Calculated properties

non-crystalline In₀.₇₈Al₀.₁₃Mg₀.₀₉Ox; r2SCAN+rVV10 (remark: a learned potential made the glass; this method failed its lab check; its conductivities tend to be low); Allen-Feldman thermal conductivity at 600 K: 0.858 W/m·K
non-crystalline hafnium yttrium oxynitride (Hf₀.₇₉Y₀.₂₁O₁.₆₇₆N₀.₁₄₆); r2SCAN+rVV10 (remark: a learned potential made the glass; this method failed its lab check; its conductivities tend to be low); Allen-Feldman thermal conductivity at 100 K: 0.430 W/m·K; Allen-Feldman thermal conductivity at 150 K: 0.589 W/m·K; Allen-Feldman thermal conductivity at 200 K: 0.708 W/m·K; Allen-Feldman thermal conductivity at 250 K: 0.793 W/m·K; Allen-Feldman thermal conductivity at 400 K: 0.926 W/m·K; Allen-Feldman thermal conductivity at 500 K: 0.967 W/m·K
amorphous Hf oxynitride with 46% N; r2SCAN+rVV10 (remark: a learned potential made the glass; this method failed its lab check; its conductivities tend to be low); Allen-Feldman thermal conductivity at 600 K: 0.912 W/m·K
non-crystalline Zn₀.₄₇Sn₀.₃₇Ga₀.₁₆Ox; r2SCAN+rVV10 (remark: a learned potential made the glass; this method failed its lab check; its conductivities tend to be low); Allen-Feldman thermal conductivity at 100 K: 0.464 W/m·K; Allen-Feldman thermal conductivity at 150 K: 0.609 W/m·K; Allen-Feldman thermal conductivity at 200 K: 0.707 W/m·K; Allen-Feldman thermal conductivity at 250 K: 0.775 W/m·K; Allen-Feldman thermal conductivity at 400 K: 0.880 W/m·K; Allen-Feldman thermal conductivity at 500 K: 0.911 W/m·K
non-crystalline Al₀.₆₂B₀.₂Si₀.₁₁Ca₀.₀₇Ox; r2SCAN+rVV10 (remark: a learned potential made the glass; this method failed its lab check; its conductivities tend to be low); Allen-Feldman thermal conductivity at 600 K: 1.34 W/m·K
non-crystalline silicon zirconium magnesium oxynitride (Si₀.₆₆Zr₀.₁₉Mg₀.₁₅O₁.₀₂₃N₀.₅₅₁); r2SCAN+rVV10 (remark: a learned potential made the glass; this method failed its lab check; its conductivities tend to be low); Allen-Feldman thermal conductivity at 600 K: 1.18 W/m·K
amorphous Sb34Se66; r2SCAN+rVV10 (remark: a learned potential made the glass; this method failed its lab check; its conductivities tend to be low); Allen-Feldman thermal conductivity at 100 K: 0.153 W/m·K; Allen-Feldman thermal conductivity at 150 K: 0.162 W/m·K; Allen-Feldman thermal conductivity at 200 K: 0.166 W/m·K; Allen-Feldman thermal conductivity at 250 K: 0.168 W/m·K; Allen-Feldman thermal conductivity at 400 K: 0.170 W/m·K; Allen-Feldman thermal conductivity at 500 K: 0.171 W/m·K
amorphous Si46Al31Mg23 oxide; r2SCAN+rVV10 (remark: a learned potential made the glass; this method failed its lab check; its conductivities tend to be low); Allen-Feldman thermal conductivity at 100 K: 0.484 W/m·K; Allen-Feldman thermal conductivity at 150 K: 0.707 W/m·K; Allen-Feldman thermal conductivity at 200 K: 0.865 W/m·K; Allen-Feldman thermal conductivity at 250 K: 0.978 W/m·K; Allen-Feldman thermal conductivity at 400 K: 1.17 W/m·K; Allen-Feldman thermal conductivity at 500 K: 1.23 W/m·K
non-crystalline La₀.₅₃Al₀.₃₁Ti₀.₁₆Ox; r2SCAN+rVV10 (remark: a learned potential made the glass; this method failed its lab check; its conductivities tend to be low); Allen-Feldman thermal conductivity at 100 K: 0.388 W/m·K; Allen-Feldman thermal conductivity at 150 K: 0.529 W/m·K; Allen-Feldman thermal conductivity at 200 K: 0.629 W/m·K; Allen-Feldman thermal conductivity at 250 K: 0.699 W/m·K; Allen-Feldman thermal conductivity at 400 K: 0.809 W/m·K; Allen-Feldman thermal conductivity at 500 K: 0.844 W/m·K
non-crystalline Hf₀.₇₆Al₀.₁₉Nb₀.₀₅Ox; r2SCAN+rVV10 (remark: a learned potential made the glass; this method failed its lab check; its conductivities tend to be low); Allen-Feldman thermal conductivity at 600 K: 1.01 W/m·K
non-crystalline Hf₀.₆₇Si₀.₂₇Al₀.₀₆Ox; r2SCAN+rVV10 (remark: a learned potential made the glass; this method failed its lab check; its conductivities tend to be low); Allen-Feldman thermal conductivity at 100 K: 0.351 W/m·K; Allen-Feldman thermal conductivity at 150 K: 0.482 W/m·K; Allen-Feldman thermal conductivity at 200 K: 0.582 W/m·K; Allen-Feldman thermal conductivity at 250 K: 0.656 W/m·K; Allen-Feldman thermal conductivity at 400 K: 0.783 W/m·K; Allen-Feldman thermal conductivity at 500 K: 0.824 W/m·K
non-crystalline La₀.₆₇Mg₀.₂₃Hf₀.₁Ox; r2SCAN+rVV10 (remark: a learned potential made the glass; this method failed its lab check; its conductivities tend to be low); Allen-Feldman thermal conductivity at 600 K: 0.867 W/m·K